First-principles data

According to r2SCAN+rVV10, SrThBr6 in C2/m, #12 has a hole density of states mass of 8.1 m_e, an effective density of valence states at 300 K of 5.8e+20 per cm³ and a distance to the next valence band of 0.00 eV. At the r²SCAN level, HfMnPd14 in P4/mmm shows a magnetisation of 0.27 T and a spin polarisation at Fermi level of -21 %. According to r²SCAN, La3Pd4Ga2 in C2/m, #12 has a colour CIELAB (L*) of 76, a colour CIELAB (a*) of 4, a colour CIELAB (b*) of 8 and a colour CIELAB (C*) of 9. According to r2SCAN+rVV10, C5H4BrNO3 in Pna21 has a nearest neighbours (C–H) of 1.08 Å, a nearest neighbours (O–N) of 1.23 Å, a nearest neighbours (C–O) of 1.35 Å and a nearest neighbours (C–Br) of 1.98 Å. According to r²SCAN, NaLiBaSn in F-43m, #216 has a plasma frequency of 1.19 eV, a rms Fermi velocity of 4.56 ×10⁵ m/s and a resistivity times mean free path of 162 ×10⁻¹⁶ Ω m². According to r²SCAN, CaY3Pd4 in P4/mmm, #123 has a reflectance (450 nm) of 36 %, a reflectance (550 nm) of 52 %, a reflectance (633 nm) of 65 % and a reflectance (650 nm) of 66 %. At the r2SCAN+rVV10 level, MgH2P2O6·4H2O in P-1 shows a bulk over shear modulus of 2.78, a longitudinal sound speed of 5.44 km/s, a transverse sound speed of 2.68 km/s, a mean sound speed of 3.01 km/s, a Debye temperature of 430 K and a minimum lattice thermal conductivity of 1.4 W/(m K). According to r²SCAN, NdPdSb2 in P4/nmm, #129 has a shear modulus of 32.0 GPa, a Young's modulus of 83.7 GPa, a Poisson ratio of 0.31, a density of 8.24 g/cm³, a hydrostatic bulk modulus of 71.9 GPa and a universal anisotropy index of 0.03. At the r2SCAN+rVV10 shifted to the HSE06 gap level, SbF3 in Pnma, #62 shows a refractive index at 589 nm (along a) of 1.67, a refractive index at 589 nm (along b) of 1.76 and a refractive index at 589 nm (along c) of 1.76. In experiments on SbF3 (Ama2), the refractive index is 1.574 (at 589 nm, least principal value) and the refractive index is 1.667 (at 589 nm, greatest principal value). At the HSE06 level, Ag2Te2O5 in Ima2, #46 shows a calculated least direct gap of 3.39 eV, a calculated band gap with spin-orbit coupling of 3.08 eV and a calculated least direct gap with spin-orbit coupling of 3.33 eV. According to r²SCAN, ordered Mo2In0.5Ga0.5C in P-6m2, #187 has an elastic constant (C11) of 300 GPa, an elastic constant (C12) of 103 GPa, an elastic constant (C13) of 161 GPa, an elastic constant (C33) of 302 GPa and an elastic constant (C44) of 108 GPa. At the r2SCAN+rVV10 level, PdVSe5 in Cmcm, #63 shows an absorption of a small sphere in water (400 to 700 nm) of 15 μm²/μm³ and an absorption of a small sphere in water (700 to 1350 nm) of 5.3 μm²/μm³.